Calculated properties

GGA-PBEsol predicts that B2 CoAl has a density of electronic states g(E) within roughly 0.2 eV on either side of the Fermi level of 0.406 states/eV per atom.
rSCAN predicts that IrSi2 [Fm-3m] (-1.2% uniaxial strain along [001]) has a density of electronic states g(E) within roughly 0.2 eV on either side of the Fermi level of 0.325 states/eV per atom and a mean Fermi speed of 8.572 10⁵ m/s.